Relaxed structures from a DFT study of Pd on Ge's site at the 30° Shockley partial in Ge (Fd-3m)

They can include metastable forms and reference structures, such as a clean host or a free molecule. Learned potentials proposed many of the starting structures, and made any amorphous part.

The defect in the dipole's cell (Ge575Pd, charge -1, net moment 1 μB), relaxed in r2SCAN:
576
Lattice="21.4749 -19.7064 0.976 20.3655 19.7064 -0.8394 0 0 16.0607" pbc="T T T"
Ge 12.512 9.429 -0.345
Ge 28.774 10.248 -0.269
Ge 17.224 6.149 -0.165
Ge 26.5 6.956 -0.175
Ge 19.523 9.42 -0.153
Ge 26.474 9.407 -0.191
Ge 14.85 10.247 -0.224
Ge 14.869 12.72 -0.21
Ge 17.28 3.689 -0.093
Ge 24.253 3.682 -0.068
Ge 24.192 6.137 -0.129
Ge 19.547 6.961 -0.134
Ge 21.845 10.235 -0.145
Ge 21.849 12.694 -0.118
Ge 17.211 13.528 -0.134
Ge 24.166 13.512 -0.142
Ge 17.263 15.991 -0.059
Ge 24.202 15.97 -0.078
Ge 21.949 2.859 -0.047
Ge 19.608 16.808 -0.031
Ge 19.751 -0.416 0.089
Ge 15.2 0.405 0.075
Ge 22.052 0.403 0.07
Ge 12.936 -0.43 0.156
Ge 12.97 -2.901 0.289
Ge 26.899 -2.869 0.266
Ge 29.321 -6.961 0.415
Ge 31.663 -3.605 0.414
Ge 10.747 -6.304 0.466
Ge 31.648 -6.096 0.508
Ge 10.741 -3.897 0.462
Ge 8.411 -7.026 0.59
Ge 6.14 -2.896 0.703
Ge 33.995 -2.688 0.679
Ge 6.201 -0.41 0.877
Ge 3.944 0.426 0.975
Ge 41.274 -0.426 1.117
Ge 38.983 0.41 1.162
Ge 4.231 2.885 1.204
Ge 6.601 3.687 1.282
Pd 34.262 -0.396 1.398
Ge 6.648 6.155 1.367
Ge 34.569 3.744 1.521
Ge 34.583 6.186 1.551
Ge 8.997 6.944 1.577
Ge 11.345 10.285 1.631
Ge 13.712 6.14 1.743
Ge 29.967 7 1.691
Ge 29.947 9.44 1.706
Ge 9.6 -0.653 1.796
Ge 11.435 2.811 1.753
Ge 32.287 2.901 1.789
Ge 13.755 3.674 1.831
Ge 27.674 6.145 1.82
Ge 16.04 6.966 1.824
Ge 16.025 9.432 1.797
Ge 18.356 10.243 1.849
Ge 25.316 10.225 1.824
Ge 25.313 12.675 1.845
Ge 18.462 2.863 1.939
Ge 25.43 2.862 1.939
Ge 20.775 3.68 1.947
Ge 27.727 3.689 1.883
Ge 20.715 6.137 1.884
Ge 23.029 6.954 1.878
Ge 23.003 9.409 1.86
Ge 18.367 12.706 1.875
Ge 20.696 13.52 1.897
Ge 25.567 0.405 2.031
Ge 20.745 15.98 1.969
Ge 23.07 16.805 1.954
Ge 16.29 -0.42 2.135
Ge 23.264 -0.418 2.066
Ge 30.177 -0.383 2.069
Ge 11.749 0.384 2.135
Ge 18.59 0.409 2.094
Ge 18.758 -16.822 2.196
Ge 21.08 -15.988 2.175
Ge 21.072 -3.69 2.209
Ge 16.423 -2.876 2.227
Ge 23.386 -2.873 2.213
Ge 21.136 -13.529 2.252
Ge 16.521 -12.694 2.312
Ge 23.462 -12.71 2.264
Ge 16.524 -10.243 2.337
Ge 23.481 -10.248 2.296
Ge 18.835 -9.422 2.295
Ge 25.81 -9.434 2.341
Ge 18.814 -6.967 2.281
Ge 25.801 -6.969 2.32
Ge 21.127 -6.147 2.268
Ge 14.13 -3.712 2.294
Ge 28.1 -3.681 2.313
Ge 14.174 -6.167 2.35
Ge 28.131 -6.147 2.396
Ge 9.582 -3.011 2.436
Ge 30.424 -2.821 2.367
Ge 30.493 -10.275 2.505
Ge 11.898 -9.464 2.466
Ge 11.883 -7.025 2.485
Ge 32.838 -6.931 2.551
Ge 7.255 -6.22 2.615
Ge 32.375 0.554 2.581
Ge 35.168 -6.082 2.731
Ge 7.277 -3.78 2.656
Ge 35.178 -3.574 2.737
Ge 7.577 0.375 2.801
Ge 37.562 -2.857 2.914
Ge 2.827 -0.429 2.976
Ge 0.543 0.416 3.033
Ge 37.752 -0.388 3.124
Ge 35.483 0.541 3.27
Ge 7.801 2.823 3.271
Ge 35.702 2.967 3.525
Ge 10.177 6.084 3.621
Ge 33.433 7.006 3.58
Ge 10.173 3.586 3.685
Ge 31.118 3.869 3.725
Ge 31.099 6.278 3.713
Ge 12.511 6.947 3.721
Ge 12.513 9.434 3.667
Ge 28.792 10.232 3.742
Ge 17.218 6.143 3.849
Ge 26.511 6.962 3.833
Ge 26.481 9.414 3.821
Ge 14.843 10.273 3.779
Ge 14.852 12.757 3.782
Ge 14.951 2.855 3.883
Ge 28.886 2.882 3.893
Ge 17.274 3.681 3.923
Ge 24.261 3.68 3.942
Ge 24.204 6.136 3.883
Ge 19.542 6.958 3.881
Ge 19.524 9.418 3.858
Ge 21.845 10.235 3.868
Ge 21.857 12.695 3.891
Ge 17.199 13.543 3.875
Ge 24.177 13.513 3.869
Ge 17.242 16.009 3.944
Ge 24.224 15.972 3.93
Ge 28.93 0.411 4.025
Ge 21.957 2.861 3.964
Ge 19.588 16.815 3.985
Ge 19.8 -0.414 4.09
Ge 26.657 -0.417 4.091
Ge 15.077 0.402 4.122
Ge 22.1 0.406 4.07
Ge 22.216 -16.819 4.173
Ge 17.648 -15.956 4.236
Ge 24.556 -15.988 4.195
Ge 17.596 -3.696 4.234
Ge 24.567 -3.694 4.244
Ge 19.899 -2.87 4.205
Ge 12.77 -0.456 4.233
Ge 17.677 -13.507 4.301
Ge 24.618 -13.526 4.275
Ge 19.99 -12.692 4.27
Ge 26.959 -12.714 4.34
Ge 19.997 -10.236 4.3
Ge 22.316 -9.422 4.301
Ge 15.346 -6.974 4.346
Ge 22.296 -6.965 4.286
Ge 17.652 -6.15 4.29
Ge 24.618 -6.153 4.312
Ge 12.972 -2.904 4.31
Ge 26.885 -2.866 4.281
Ge 13.069 -10.269 4.441
Ge 26.987 -10.243 4.364
Ge 15.368 -9.424 4.356
Ge 29.339 -6.942 4.433
Ge 29.326 -9.427 4.483
Ge 10.701 -6.176 4.489
Ge 31.674 -6.074 4.524
Ge 10.685 -3.712 4.493
Ge 31.691 -3.575 4.452
Ge 8.408 -7.026 4.604
Ge 6.184 -2.928 4.707
Ge 34.079 -2.798 4.817
Ge 6.399 -0.46 4.822
Ge 4.098 0.406 4.936
Ge 41.187 -0.417 5.145
Ge 32.282 0.671 5.099
Ge 38.884 0.425 5.201
Ge 4.254 2.876 5.205
Ge 34.441 -0.374 5.301
Ge 6.615 3.679 5.275
Ge 6.657 6.15 5.371
Ge 34.577 3.825 5.538
Ge 34.584 6.247 5.585
Ge 9.003 6.942 5.587
Ge 11.345 10.281 5.647
Ge 32.284 3.031 5.676
Ge 29.945 9.45 5.749
Ge 11.406 2.793 5.782
Ge 13.701 6.128 5.761
Ge 27.666 6.154 5.842
Ge 16.032 6.962 5.834
Ge 29.958 7.014 5.757
Ge 16.021 9.432 5.798
Ge 25.316 10.221 5.839
Ge 18.467 2.863 5.95
Ge 13.739 3.655 5.851
Ge 27.712 3.7 5.889
Ge 20.718 6.137 5.894
Ge 23.032 6.953 5.887
Ge 23.003 9.407 5.871
Ge 18.355 10.241 5.857
Ge 18.369 12.706 5.875
Ge 25.309 12.671 5.865
Ge 20.7 13.521 5.903
Ge 30.237 -0.362 5.996
Ge 25.419 2.865 5.963
Ge 20.778 3.681 5.958
Ge 20.753 15.981 5.969
Ge 23.081 16.807 5.956
Ge 16.328 -0.421 6.1
Ge 23.232 -0.418 6.114
Ge 18.618 0.409 6.075
Ge 25.523 0.41 6.094
Ge 18.747 -16.814 6.226
Ge 21.075 -15.987 6.198
Ge 21.069 -3.689 6.227
Ge 16.427 -2.877 6.232
Ge 23.381 -2.872 6.231
Ge 21.131 -13.526 6.269
Ge 16.533 -12.675 6.328
Ge 23.458 -12.703 6.283
Ge 23.481 -10.241 6.312
Ge 18.84 -9.414 6.314
Ge 18.813 -6.961 6.302
Ge 25.807 -6.96 6.335
Ge 21.126 -6.145 6.287
Ge 14.136 -3.715 6.315
Ge 28.106 -3.662 6.327
Ge 11.578 0.356 6.257
Ge 16.529 -10.228 6.356
Ge 25.812 -9.426 6.359
Ge 11.887 -7.029 6.448
Ge 14.179 -6.169 6.358
Ge 28.138 -6.133 6.41
Ge 30.438 -2.803 6.392
Ge 30.495 -10.277 6.519
Ge 11.898 -9.466 6.454
Ge 32.836 -6.937 6.575
Ge 7.249 -6.227 6.636
Ge 9.551 -3.003 6.584
Ge 7.255 -3.79 6.703
Ge 35.179 -6.136 6.779
Ge 35.211 -3.662 6.849
Ge 2.885 -0.424 6.921
Ge 7.397 0.411 6.921
Ge 37.578 -2.873 6.953
Ge 0.593 0.417 6.988
Ge 37.743 -0.404 7.229
Ge 9.533 -0.649 7.256
Ge 7.765 2.845 7.303
Ge 35.447 0.459 7.391
Ge 35.658 2.923 7.509
Ge 10.167 6.086 7.64
Ge 33.426 7.032 7.615
Ge 10.155 3.591 7.706
Ge 31.151 3.729 7.748
Ge 31.132 6.184 7.734
Ge 12.506 6.942 7.736
Ge 12.514 9.427 7.682
Ge 26.474 9.41 7.839
Ge 14.853 10.242 7.797
Ge 28.774 10.25 7.762
Ge 14.876 12.713 7.809
Ge 14.967 2.854 7.895
Ge 28.869 2.897 7.902
Ge 17.282 3.689 7.933
Ge 17.225 6.148 7.857
Ge 24.192 6.138 7.901
Ge 19.548 6.96 7.892
Ge 26.498 6.96 7.853
Ge 19.525 9.419 7.87
Ge 21.846 10.234 7.881
Ge 21.85 12.694 7.905
Ge 17.218 13.521 7.888
Ge 24.168 13.511 7.884
Ge 24.204 15.969 7.947
Ge 29.053 0.447 8
Ge 21.946 2.861 7.983
Ge 24.25 3.684 7.961
Ge 17.276 15.983 7.962
Ge 19.618 16.808 7.997
Ge 19.75 -0.415 8.12
Ge 26.754 -0.409 8.085
Ge 15.203 0.405 8.105
Ge 22.049 0.405 8.1
Ge 22.233 -16.819 8.181
Ge 24.571 -15.992 8.199
Ge 19.89 -2.87 8.222
Ge 12.937 -0.43 8.186
Ge 17.615 -15.977 8.259
Ge 17.661 -13.52 8.322
Ge 24.625 -13.53 8.283
Ge 19.98 -12.703 8.288
Ge 26.965 -12.723 8.349
Ge 19.995 -10.244 8.316
Ge 22.314 -9.424 8.317
Ge 22.299 -6.965 8.3
Ge 17.64 -6.147 8.308
Ge 24.621 -6.149 8.326
Ge 17.587 -3.691 8.251
Ge 24.569 -3.688 8.258
Ge 12.971 -2.902 8.319
Ge 26.891 -2.864 8.296
Ge 26.988 -10.251 8.377
Ge 15.361 -9.425 8.376
Ge 15.335 -6.975 8.366
Ge 29.329 -6.946 8.449
Ge 13.048 -10.233 8.469
Ge 29.325 -9.432 8.498
Ge 10.749 -6.306 8.498
Ge 31.665 -6.087 8.546
Ge 10.742 -3.899 8.493
Ge 31.667 -3.59 8.484
Ge 8.411 -7.025 8.62
Ge 6.142 -2.898 8.73
Ge 34.041 -2.826 8.873
Ge 6.203 -0.412 8.897
Ge 3.947 0.427 8.992
Ge 41.3 -0.427 9.132
Ge 39.02 0.417 9.187
Ge 4.232 2.884 9.232
Ge 6.602 3.685 9.31
Ge 34.268 -0.385 9.394
Ge 6.648 6.153 9.397
Ge 34.568 3.768 9.562
Ge 34.584 6.206 9.593
Ge 8.997 6.94 9.607
Ge 29.956 7.019 9.736
Ge 29.942 9.455 9.746
Ge 11.347 10.27 9.661
Ge 9.598 -0.654 9.823
Ge 11.435 2.809 9.782
Ge 32.263 2.999 9.788
Ge 13.713 6.136 9.771
Ge 16.042 6.957 9.849
Ge 16.031 9.419 9.818
Ge 13.756 3.671 9.86
Ge 27.713 3.702 9.916
Ge 20.714 6.139 9.914
Ge 27.667 6.156 9.855
Ge 23.029 6.955 9.908
Ge 23.002 9.41 9.889
Ge 18.36 10.235 9.874
Ge 25.315 10.226 9.855
Ge 18.376 12.696 9.898
Ge 25.312 12.676 9.875
Ge 20.702 13.515 9.923
Ge 18.461 2.866 9.969
Ge 25.42 2.867 9.973
Ge 20.775 3.682 9.978
Ge 20.754 15.974 9.996
Ge 23.078 16.803 9.981
Ge 23.252 -0.417 10.102
Ge 30.098 -0.39 10.08
Ge 18.591 0.411 10.126
Ge 25.549 0.41 10.071
Ge 18.766 -16.817 10.231
Ge 21.087 -15.987 10.206
Ge 21.067 -3.69 10.239
Ge 23.378 -2.872 10.243
Ge 16.291 -0.418 10.167
Ge 11.748 0.382 10.165
Ge 21.138 -13.528 10.282
Ge 16.525 -12.688 10.349
Ge 23.464 -12.71 10.295
Ge 23.481 -10.248 10.327
Ge 18.836 -9.42 10.327
Ge 18.813 -6.966 10.312
Ge 21.125 -6.147 10.299
Ge 14.13 -3.71 10.326
Ge 28.086 -3.68 10.346
Ge 16.423 -2.875 10.258
Ge 16.525 -10.238 10.371
Ge 25.81 -9.433 10.372
Ge 25.799 -6.969 10.351
Ge 14.174 -6.165 10.384
Ge 28.127 -6.146 10.429
Ge 30.407 -2.822 10.423
Ge 32.254 0.638 10.419
Ge 30.493 -10.28 10.535
Ge 11.896 -9.458 10.51
Ge 11.882 -7.02 10.523
Ge 9.581 -3.011 10.466
Ge 32.842 -6.949 10.589
Ge 7.255 -6.22 10.647
Ge 7.276 -3.78 10.686
Ge 35.194 -6.165 10.784
Ge 7.572 0.373 10.828
Ge 35.236 -3.698 10.856
Ge 37.609 -2.9 10.958
Ge 2.847 -0.43 10.996
Ge 0.571 0.413 11.052
Ge 37.902 -0.441 11.181
Ge 35.645 0.385 11.311
Ge 7.8 2.82 11.3
Ge 35.7 2.87 11.51
Ge 33.437 6.994 11.63
Ge 10.172 3.581 11.715
Ge 10.175 6.078 11.651
Ge 31.097 6.282 11.75
Ge 12.514 9.42 11.699
Ge 31.11 3.874 11.767
Ge 12.51 6.937 11.75
Ge 14.854 10.231 11.812
Ge 28.789 10.236 11.783
Ge 14.877 12.697 11.826
Ge 14.951 2.856 11.914
Ge 28.876 2.887 11.92
Ge 17.218 6.143 11.88
Ge 24.201 6.139 11.917
Ge 19.542 6.958 11.912
Ge 26.507 6.966 11.87
Ge 19.523 9.418 11.89
Ge 26.478 9.417 11.855
Ge 21.845 10.235 11.899
Ge 21.857 12.694 11.924
Ge 17.216 13.51 11.907
Ge 24.177 13.512 11.901
Ge 21.955 2.863 11.998
Ge 17.274 3.682 11.955
Ge 24.259 3.682 11.978
Ge 17.27 15.968 11.99
Ge 24.224 15.972 11.963
Ge 19.608 16.803 12.017
Ge 19.798 -0.413 12.125
Ge 26.651 -0.415 12.126
Ge 22.098 0.407 12.108
Ge 28.92 0.417 12.063
Ge 22.221 -16.821 12.204
Ge 24.559 -15.99 12.226
Ge 19.898 -2.869 12.237
Ge 15.075 0.403 12.154
Ge 17.634 -15.989 12.268
Ge 17.669 -13.531 12.334
Ge 24.619 -13.528 12.306
Ge 19.984 -12.706 12.301
Ge 19.992 -10.247 12.33
Ge 22.311 -9.429 12.331
Ge 22.292 -6.97 12.315
Ge 17.651 -6.151 12.322
Ge 24.613 -6.156 12.341
Ge 17.596 -3.696 12.265
Ge 24.557 -3.697 12.272
Ge 12.971 -2.902 12.342
Ge 26.869 -2.866 12.311
Ge 12.767 -0.455 12.264
Ge 26.958 -12.717 12.37
Ge 26.985 -10.247 12.394
Ge 15.367 -9.426 12.39
Ge 15.345 -6.975 12.378
Ge 13.071 -10.276 12.482
Ge 29.324 -9.434 12.513
Ge 29.334 -6.95 12.462
Ge 10.698 -6.171 12.524
Ge 10.682 -3.708 12.525
Ge 31.689 -3.6 12.489
Ge 8.405 -7.023 12.641
Ge 31.672 -6.094 12.556
Ge 6.184 -2.927 12.739
Ge 34.086 -2.862 12.86
Ge 6.399 -0.46 12.855
Ge 4.096 0.404 12.971
Ge 32.352 0.61 12.99
Ge 41.256 -0.432 13.176
Ge 38.983 0.407 13.234
Ge 4.253 2.874 13.237
Ge 34.504 -0.446 13.31
Ge 6.614 3.676 13.306
Ge 6.656 6.146 13.402
Ge 34.605 3.726 13.567
Ge 34.599 6.175 13.611
Ge 9.001 6.936 13.616
Ge 32.301 2.964 13.672
Ge 11.343 10.269 13.676
Ge 11.404 2.793 13.814
Ge 13.701 6.127 13.794
Ge 29.964 7 13.8
Ge 16.024 9.423 13.841
Ge 29.946 9.441 13.785
Ge 13.738 3.654 13.882
Ge 27.719 3.697 13.927
Ge 20.716 6.139 13.927
Ge 27.667 6.151 13.875
Ge 16.033 6.956 13.871
Ge 23.03 6.954 13.921
Ge 23 9.408 13.905
Ge 18.356 10.236 13.894
Ge 25.312 10.222 13.873
Ge 18.373 12.698 13.92
Ge 25.306 12.672 13.899
Ge 20.702 13.517 13.939
Ge 30.287 -0.375 13.985
Ge 18.466 2.865 13.983
Ge 25.425 2.864 13.996
Ge 20.777 3.682 13.991
Ge 20.756 15.976 14.009
Ge 23.083 16.807 13.991
Ge 16.326 -0.421 14.132
Ge 18.616 0.41 14.108
Ge 25.536 0.408 14.136
Ge 21.076 -15.99 14.229
Ge 23.24 -0.418 14.15
Ge 18.753 -16.827 14.258
Ge 21.131 -13.531 14.301
Ge 23.457 -12.706 14.314
Ge 23.479 -10.245 14.342
Ge 18.836 -9.423 14.344
Ge 18.811 -6.968 14.332
Ge 21.124 -6.149 14.318
Ge 14.135 -3.715 14.346
Ge 21.068 -3.691 14.258
Ge 28.093 -3.669 14.346
Ge 16.427 -2.877 14.264
Ge 23.38 -2.874 14.263
Ge 11.575 0.357 14.289
Ge 16.53 -12.696 14.359
Ge 16.526 -10.244 14.386
Ge 25.809 -9.43 14.389
Ge 25.803 -6.965 14.363
Ge 14.178 -6.169 14.389
Ge 28.134 -6.14 14.437
Ge 30.422 -2.819 14.412
Ge 30.492 -10.285 14.55
Ge 11.897 -9.467 14.487
Ge 11.886 -7.029 14.48
Ge 32.834 -6.954 14.608
Ge 9.548 -2.999 14.617
Ge 7.246 -6.224 14.67
Ge 7.253 -3.787 14.737
Ge 35.188 -6.185 14.795
Ge 35.211 -3.731 14.883
Ge 37.583 -2.903 14.97
Ge 2.89 -0.425 14.966
Ge 0.6 0.411 15.04
Ge 7.392 0.412 14.957
Ge 37.801 -0.436 15.205
Ge 9.53 -0.647 15.291
Ge 7.764 2.845 15.335
Ge 35.487 0.259 15.479
Ge 35.65 2.783 15.554
Ge 33.436 7.003 15.629
Ge 10.154 3.592 15.737
Ge 10.167 6.087 15.672
Ge 31.193 3.658 15.787
Ge 31.152 6.131 15.759
Ge 12.505 6.944 15.769
Ge 14.966 2.855 15.927
Ge 28.89 2.882 15.93
Ge 29.125 0.437 16.031
Ge 26.802 -0.413 16.114
Ge 22.23 -16.823 16.213
Ge 24.568 -15.995 16.23
Ge 17.586 -16.013 16.287
Ge 24.622 -13.534 16.314
Ge 19.972 -12.716 16.318
Ge 19.991 -10.253 16.346
Ge 22.312 -9.429 16.347
Ge 22.299 -6.968 16.33
Ge 17.64 -6.15 16.337
Ge 17.587 -3.694 16.282
Ge 24.574 -3.689 16.288
Ge 19.891 -2.872 16.253
Ge 17.653 -13.548 16.352
Ge 26.962 -12.73 16.38
Ge 26.983 -10.259 16.406
Ge 15.361 -9.432 16.403
Ge 15.334 -6.98 16.394
Ge 24.623 -6.151 16.356
Ge 13.052 -10.255 16.488
Ge 29.317 -9.442 16.527
